Calculated properties

Task: estimate the r2SCAN+rVV10 result for ferroelectric t-BaTiO3(001) (space group P4mm) between O-terminated RuO2(110) electrodes in short circuit (11 cation planes thick, ending in TiO2, rutile RuO2 strained to fit the film, abrupt single-domain model, polarity named as it started, planes counted from the interface that the polarization points away from) (remark: not checked against measurements; the film didn't stay uniform, so its phase and any polarization are only the starting ones).
Answer: out-of-plane component of the cation–anion relative polar displacement for cation layer 7 0.08 angstrom, out-of-plane component of the cation–anion relative polar displacement for cation layer 8 0.06 angstrom, out-of-plane component of the cation–anion relative polar displacement for cation layer 9 0.08 angstrom, out-of-plane component of the cation–anion relative polar displacement for cation layer 10 0.05 angstrom and out-of-plane component of the cation–anion relative polar displacement for cation layer 11 0.02 angstrom

Q: What does PBEsol on HSE06 geometries give for substitutional tungsten in diamond-cubic Ge (Fd-3m) (at the measured lattice, charge -1, spin 1/2, about D2d symmetry, nucleus: Ge with 4 Ge at 2.45 Å, 8.01 Å from the atom with the most spin, mean of 4 alike) (remark: the isotropic part lacks core polarization)?
A: The isotropic hyperfine coupling A_iso of the ⁷³Ge nucleus is -1.10 MHz and the anisotropic ⁷³Ge hyperfine coupling constant b (A∥ = a + 2b) is -0.12 MHz.

Q: What does RPBE-D3//r2SCAN+rVV10 give for hexafluorobutadiene adsorbed on Si(111), with one Cl on each top Si atom (coverage 0.87 per nm², intact) (remark: not checked against measurements)?
A: The Ead (negative values indicate attraction to the surface) is -0.21 eV.

Q: What does DFT-r2SCAN give for a hydroxyl's H at interstitial H (charge -1; with two electrons trapped on metals) in amorphous Ga-Zn oxide (Ga:Zn = 2:1) (remark: such values missed their lab check, which had only other elements; a learned potential made the glass; some sites may ionize in a larger cell; some sites aren't minima in HSE06; most sites include a lasting rearrangement of the glass)?
A: The arithmetic mean of the ²H C_Q magnitudes at 34 sites is 0.246 MHz, the lower end of the range of ²H C_Q magnitudes at 34 sites is 0.168 MHz, the ²H nuclear quadrupole coupling constant C_Q (absolute value, maximum over 34 sites) is 0.313 MHz, the 1σ spread in the magnitude of C_Q(²H) across 34 sites is 0.045 MHz, the size of the quadrupole coupling C_Q of ²H, mean over the 9 sites where its O is bonded to 2 Ga is 0.259 MHz and the mean magnitude of the ²H quadrupolar coupling constant C_Q over the 7 sites whose O is bonded to 1 Ga and 1 Zn is 0.277 MHz.

Task: estimate the r2SCAN+rVV10 result for the reaction Si-O + CH3OH → Si-OCH3 + H-O of one molecule with one Si-O bond in Si27C18O45H54 model of porous organosilicate glass (SiCOH) with two methyls for every three silicon atoms (at one 1.62 Å bond picked as typical, with the attacked Si bonded to 3 O and 1 C, and the leaving O to 2 Si at an angle of 139° to the bond, in the product) (remark: the glass is a bond-switching model).
Answer: net charge on the attacked Si by Bader partitioning 3.14 e, net Bader charge on the departing O -1.45 e, Bader charge on the O atom of the molecule -1.38 e and AIM charge on the hydrogen atom being transferred 0.63 e

Q: What does DFT-PBEsol give for Re randomly substituted for Al in Al (Fm-3m) (12.0 per 100 lattice sites)?
A: The shortest Re–Re distance is 2.56 angstrom, the d_min(Re–Al) is 2.56 angstrom and the shortest Al–Al distance is 2.54 angstrom.

Task: estimate the r2SCAN + harmonic transition-state theory result for a threefold-coordinated Ga with a dangling bond, bonded to two As and one O, near the interface of Al2O3 on the Ga-terminated GaAs(001) surface (0.8 Å into the GaAs from interface 1, the upper cation-terminated (001) face of GaAs against Al2O3, total charge 0, reaction: among the atoms of Ga• + HF, a step that breaks As-Ga, Al-O and F-H and forms Al-F) (remark: one path at one site in one model; a more direct path may be much lower; only H's modes are counted, with one too many at the saddle; no tunnelling; not checked against measurements).
Answer: hydrogen-to-deuterium isotope effect on the backward reaction rate at 125 °C 1.7 and hydrogen-to-deuterium isotope effect on the backward reaction rate at 400 °C 1.3

Q: What does PBEsol at r2SCAN's lattice give for a silicon–vacancy defect pair (Si_{Y}–V_{O}) in cubic Y2O3 (charge +3, C1 symmetry, local vibrational mode: the 2nd highest of 4) (remark: its lab check passed, but had no case like this)?
A: The vibrational frequency in the harmonic approximation is 774 1/cm.

Q: What does rev-vdW-DF2 give for single-layer PtS2 stacked on polar single-layer Al2Te3 with the α-In2Se3 structure (2×2 on √3×√3 cells, rotated by 30°, the polar layer strained to fit, the polar layer's dipole away from PtS2, which lies on its sixfold side) (remark: not checked against measurements; sensitive to the choice of valence shells)?
A: The interlayer binding energy is 15.01 meV/Å² and the vertical distance between the nearest atomic planes of adjacent layers is 3.420 angstrom.

Q: What does RPBE//rev-vdW-DF2 give for dissociation of adsorbed cyclo[C(CH3)(SiI3)CHCHCHCH] into adsorbed cyclo[C(CH3)(SiI2)CHCHCHCH] and adsorbed I on the Si-terminated ZrSi2(021) slab (axis convention c < a < b) (remark: not checked against measurements)?
A: The ΔE_rxn (species adsorbed separately) is -0.87 eV.

Q: What does HSE06 (relaxed in HSE06) + transition-state theory with r2SCAN prefactors give for Cl interstitial in an amorphous In-Zn mixed oxide (In:Zn = 1:5 by moles of metal) (mean over sites) (remark: a learned potential made the glass; not checked against measurements; a lower hop is often missed; one hop doesn't show how mobile it is)?
A: The log10 of the lowest-barrier hop rate per second, charge -1, Cl moving to another site, at 100 °C is -5.1, the log10 of the lowest-barrier hop rate per second, charge -1, Cl moving to another site, at 250 °C is 0.2 and the log10 of the lowest-barrier hop rate per second, charge -1, Cl moving to another site, at 400 °C is 3.1.

Q: What does r2SCAN with semicore states give for an O atom (bonded to 2 Ga and 1 Zn at 1.87 to 1.94 Å) in In-Ga-Zn oxide (amorphous, 1:4:1 metal atomic ratio) (defect-free, quenched sample 8) (remark: such values missed their lab check; a learned potential made the glass)?
A: The ¹⁷O QCC (C_Q) is 5.52 MHz.

Q: What does HSE06 ΔSCF on r2SCAN+rVV10 geometries give for a surface Ga atom (bonded to 3 As, and to Cl of the adsorbate; 0.2 Å below the adsorbate-free surface's top heavy atom) beside reacted Cl2 (split into Cl (on As) and Cl (on Ga)) on clean GaAs(110) slab (coverage 0.74 per nm²) (remark: its lab check passed, but had no case like this; its calibration, in a metal, may not carry over; other products may be lower)?
A: The Ga 2p3/2 core ionization energy (relative to the vacuum level of the surface with no adsorbate, calibrated using one experimental peak) is 1121.99 eV.

Q: What does RPBE on r2SCAN geometries give for the niobium interstitial in Ta2C (P-3m1) (remark: not checked against measurements; a lower, disordered structure isn't counted)?
A: The E_sol(Nb) vs. bulk Nb is 8.14 eV.

Task: estimate the DD-PBE0 on HSE06 geometries result for a fluorine–magnesium defect pair (F_{O}–Mg_{Al}) in alpha-Al2O3 (charge +1, spin 1/2, about C1 symmetry, nucleus: O with 3 Al at 1.88 to 2.08 Å and 1 Mg at 2.22 Å, with the most spin) (remark: HSE06, which gave the structure, may spread the hole too far).
Answer: isotropic ¹⁷O hyperfine constant A_iso -56.8 MHz, anisotropic part b of the ¹⁷O hyperfine interaction (A∥ = a_iso + 2b) -118 MHz, electric quadrupole interaction constant eQV_zz/h of O-17 -13.3 MHz and net unpaired spin inside the atomic Voronoi polyhedron 0.763 electrons

Q: What does RPBE//r2SCAN+rVV10 give for the reaction S(g) → S(surface) on S-adsorbed Au(100) (θ = 17.8 S/nm², initially adsorbate-free surface) (1.34 nm² cell) (remark: r2SCAN+rVV10 missed its lab check; a rebuilt layer, which a real surface needn't reach)?
A: The mean energy of reaction for building up this coverage from zero is -2.93 eV.